Computed values

| Compound | Symmetry | Functional | Result |
|---|---|---|---|
| Lu2(CN2)Cl4 | C2/m | r²SCAN | clamped-ion dielectric permittivity ε(∞) 2.86 |
| Ruddlesden-Popper Al2La2O7Sr | - | r²SCAN | clamped-ion dielectric permittivity ε(∞) 4.06; wavenumber of the softest optical phonon 96 1/cm; maximum zone-center phonon frequency with LO-TO splitting 807 1/cm |
| HfIN | #11 | r²SCAN | clamped-ion dielectric permittivity ε(∞) 5.24 |
| BaBr3Li | #40 | r²SCAN | clamped-ion dielectric permittivity ε(∞) 3.36 |
| Bi2F8O4Pb5 | #139 | r²SCAN | clamped-ion dielectric permittivity ε(∞) 4.30 |
| Na2O2 | #71 | r²SCAN | clamped-ion dielectric permittivity ε(∞) 2.28 |
| Be4MgS5 | #82 | r²SCAN | clamped-ion dielectric permittivity ε(∞) 4.71; minimum optical phonon frequency at q = 0 187 1/cm; maximum zone-center phonon frequency with LO-TO splitting 634 1/cm; mean infrared-active phonon frequency 428 1/cm |
| BF4K | #114 | r²SCAN | clamped-ion dielectric permittivity ε(∞) 1.76; minimum optical phonon frequency at q = 0 33 1/cm; maximum zone-center phonon frequency with LO-TO splitting 1147 1/cm |
| F2GeLa2 | #164 | r²SCAN | clamped-ion dielectric permittivity ε(∞) 9.82; minimum optical phonon frequency at q = 0 92 1/cm; maximum zone-center phonon frequency with LO-TO splitting 358 1/cm; frequency of the softest polar mode 121 1/cm; static birefringence 2.17 |
| BrO2Pa | #63 | r²SCAN | clamped-ion dielectric permittivity ε(∞) 4.33; minimum optical phonon frequency at q = 0 37 1/cm; maximum zone-center phonon frequency with LO-TO splitting 774 1/cm; mean infrared-active phonon frequency 159 1/cm |
| HfS3Sn | #62 | r²SCAN | clamped-ion dielectric permittivity ε(∞) 7.34; minimum optical phonon frequency at q = 0 25 1/cm; maximum zone-center phonon frequency with LO-TO splitting 332 1/cm |
| BeO4Y2 | #62 | r²SCAN | clamped-ion dielectric permittivity ε(∞) 3.52; minimum optical phonon frequency at q = 0 75 1/cm; maximum zone-center phonon frequency with LO-TO splitting 1091 1/cm; mean infrared-active phonon frequency 215 1/cm |
| cubic Li3Sb | - | r²SCAN | clamped-ion dielectric permittivity ε(∞) 8.70; minimum optical phonon frequency at q = 0 164 1/cm; maximum zone-center phonon frequency with LO-TO splitting 342 1/cm; mean infrared-active phonon frequency 165 1/cm |
| Ba4PtSe3 | #221 | r²SCAN | clamped-ion dielectric permittivity ε(∞) 5.76 |
| Cl2I4IrRh | #5 | r²SCAN | clamped-ion dielectric permittivity ε(∞) 6.38 |
| Tl3SbTe3 | P1 | r²SCAN | clamped-ion dielectric permittivity ε(∞) 18.39 |
| Cs2MoO5Rb2 | #5 | r²SCAN | clamped-ion dielectric permittivity ε(∞) 3.09; minimum optical phonon frequency at q = 0 48 1/cm; maximum zone-center phonon frequency with LO-TO splitting 806 1/cm |
| CuLiO2 | #92 | r²SCAN | clamped-ion dielectric permittivity ε(∞) 11.24 |
| half-Heusler BiLiMg | - | r²SCAN | clamped-ion dielectric permittivity ε(∞) 9.76 |
| BCa2N5 | #12 | HSE | clamped-ion dielectric permittivity ε(∞) 3.09; minimum optical phonon frequency at q = 0 94 1/cm; maximum zone-center phonon frequency with LO-TO splitting 2260 1/cm |
| ordered Ga0.5Al0.5F3 | #12 | r²SCAN | clamped-ion dielectric permittivity ε(∞) 1.92 |
| Li2PbSiO4 | I-42m | r²SCAN | clamped-ion dielectric permittivity ε(∞) 4.05; minimum optical phonon frequency at q = 0 91 1/cm; maximum zone-center phonon frequency with LO-TO splitting 950 1/cm; mean infrared-active phonon frequency 99 1/cm |
| Li2S3Si | #36 | r²SCAN | clamped-ion dielectric permittivity ε(∞) 4.06; minimum optical phonon frequency at q = 0 94 1/cm; maximum zone-center phonon frequency with LO-TO splitting 637 1/cm; mean infrared-active phonon frequency 365 1/cm |
| LiBiSe2 | I41/amd | r²SCAN | clamped-ion dielectric permittivity ε(∞) 21.80 |